Q: What does PBEsol give for BAl3Sb4 (space group R3m)?
A: The lowest optical phonon at the zone centre (negative if imaginary) is 39.12 cm⁻¹.

Task: estimate the r2SCAN+rVV10 result for Cr₃VSe₃S₃ (space group P1, No. 1) (remark: not the ground state).
Answer: net moment 1.1 μB per atom

Q: What does HSE06 give for AlKSeTe (space group I2₁2₁2₁, No. 24) (under uniaxial strain of +2.4% in the [010] direction)?
A: The volume is 33 Å³ per atom.

Task: estimate the rVV10 result for AuC₂N₃ (space group Cmcm, No. 63) (biaxially strained by -2.4% in the (001) plane).
Answer: energy relative to the unstrained cell 2.223 meV/atom and mean in-plane stress, positive in tension -1.135 GPa

Task: estimate the evGW0@r2SCAN result for Sr₂SiGeO₆ (space group P2₁, No. 4).
Answer: calculated band gap 6.9 eV

Task: estimate the HISS+SOC result for chalcopyrite GaCuTe₂ (space group I4̄2d, No. 122) (+3% axial strain along [100] at fixed cross-section).
Answer: calculated band gap 1.4 eV
In experiments on unstrained GaCuTe2 (chalcopyrite, I-42d), the band gap is 1.2 eV (300 K).

Task: estimate the r2SCAN result for IrTa₂ (space group I4/mmm, No. 139).
Answer: lowest optical phonon at the zone centre (negative if imaginary) 110.5 cm⁻¹

Task: estimate the r2SCAN+rVV10 result for RhCr (space group Pmma, No. 51).
Answer: volume 12 Å³ per atom